Computed values

Within r2SCAN, La2IrI2 (lanthanum iridium iodide) [R-3m] is found to have a calculated density of 6.68 g/cm³, an energy relative to the most stable decomposition products of 59 meV/atom, an energy of cohesion of 4.85 eV per atom and a Fermi-level density of states of 0.64 per eV per atom.